1. bare TiN(100), (ethylcyclopentadienyl)(pyrrolyl)ruthenium adsorbed on a full inhibitor layer of bis(dimethylamino)dimethylsilane (bound by SiMe2(NMe2)2 → SiC4H12N* + C2H6N*; 1.1 per nm²), 1.78 nm² cell: transition-state theory on optB88-vdW//r2SCAN+rVV10 (remark: not checked against measurements; its electronic state is in doubt; with estimated vibrations) Arrhenius activation energy of molecular desorption (250 °C) 0.69 eV, log10 of the rate constant of molecular desorption in s⁻¹ (150 °C) 9.7, log10 of the rate constant of molecular desorption in s⁻¹ (250 °C) 11.3, log10 of the rate constant of molecular desorption in s⁻¹ (350 °C) 12.4
2. amorphous HfO₂ with 6.7 OH/nm², reaction [C4H10O3Si]H* + Hf(NMe2)4 → [C4H10O3Si]Hf(NMe2)3* + HNMe2 (Hf(NMe2)4 = tetrakis(dimethylamido)hafnium) at a full inhibitor layer of butyltrihydroxysilane (bound by Si(nBu)(OH)3 + OH* → SiC4H11O3* + H2O; 4.2 per nm²), less one molecule per cell,, 1.19 nm² supercell, gas pressure 10 Pa: transition-state theory on rev-vdW-DF2//r2SCAN+rVV10 (remark: not checked against measurements; one patch of a glass that a learned potential made; the reference layer relaxed to a lower form; with estimated vibrations) Arrhenius activation energy of the reaction from the adsorbed state (250 °C) 0.18 eV, log10 of the rate constant of the reaction from the adsorbed state in s⁻¹ (250 °C) 8.7, log10 of the reverse rate constant in s⁻¹ (250 °C) 7.8, log10 of the reaction probability per collision (250 °C) -3.0
3. bare W(110) surface, reaction Mo(cht)(CO)3 → Mo(cht)(CO)2* + CO* (Mo(cht)(CO)3 = tricarbonyl(cycloheptatriene)molybdenum) at a full inhibitor layer of butanal (bound by butanal → C4H7O* + ½ H2; 4.0 per nm²), 1.48 nm² supercell: rev-vdW-DF2//r2SCAN+rVV10 (remark: not checked against measurements; from a constrained structure, not a true saddle; the inhibitors move aside, over an unknown barrier) transition-state energy (relative to the separated reactants) 1.55 eV, activation barrier (from the adsorbed state) 1.99 eV, shift of the transition-state energy by the inhibitor (inhibited less uninhibited surface, each at its best site) 6.77 eV
4. amorphous SiO₂ with 4.1 OH/nm², reaction O-H* + LaCp3 → O-La(C5H5)2* + CpH (LaCp3 = tris(cyclopentadienyl)lanthanum) at a full inhibitor layer of (dimethylamino)trimethylsilane (bound by SiMe3(NMe2) + H* → SiC3H9* + C2H7N; 2.8 per nm²), 1.45 nm² supercell: HSE06-D3(BJ)//r2SCAN+rVV10 (remark: not checked against measurements; one patch of a glass that a learned potential made; the slab has a lower form) reaction energy (from the separated reactants to the separated products) 0.66 eV
5. bare Ru(0001), reaction [C4H7O2]* + Ru(tmm)(CO)3 → [C4H7O2]Ru(tmm)(CO)2* + CO (Ru(tmm)(CO)3 = tricarbonyl(trimethylenemethane)ruthenium) at a full inhibitor layer of butanoic acid (bound by nPrCOOH → C4H7O2* + ½ H2; 6.3 per nm²), 1.57 nm² cell, gas at 10 Pa: transition-state theory on rev-vdW-DF2//r2SCAN+rVV10 (remark: not checked against measurements; from a constrained structure, not a true saddle; with estimated vibrations) Arrhenius activation energy of the reaction from the adsorbed state (250 °C) 5.67 eV, log10 of the rate constant of the reaction from the adsorbed state in s⁻¹ (250 °C) -42.1, log10 of the reaction probability per collision (250 °C) -58.0